| formula | system | method | remark | result |
|---|---|---|---|---|
| a-InGaZnO (In:Ga:Zn = 2:3:1) | O atom (bonded to 1 In and 2 Zn; 3.30 Å from the defect) at an O vacancy (charge 0; the missing O was bonded to 1 In, 1 Ga and 2 Zn; nearest metals Ga at 1.3 Å, Zn at 1.8 Å, Zn at 1.9 Å, In at 2.4 Å and In at 3.3 Å) | LAK on r2SCAN geometries | such values missed their lab check; a learned potential made the glass | C_Q(¹⁷O) 3.86 MHz |
| isolated W adatom at the A step of stepped Ag(111) (square microfacet) | - | RPBE | the same calculation in r2SCAN+rVV10 missed its lab check on barriers; the adatom is metastable, as it's lower once it enters or rearranges the surface | energy barrier for adatom hops across the upper terrace 0.041 eV; edge-diffusion activation barrier at the lower step edge (hop mechanism) 0.377 eV; descent saddle-point energy for the hop mechanism, relative to the upper-edge adsorption site 0.445 eV; Ehrlich–Schwoebel barrier for hopping (step-descent saddle energy minus terrace saddle energy) 0.389 eV; downhill exchange barrier at the step, from the upper edge 0.022 eV; Ehrlich–Schwoebel barrier for exchange (step-descent saddle energy minus terrace saddle energy) -0.034 eV |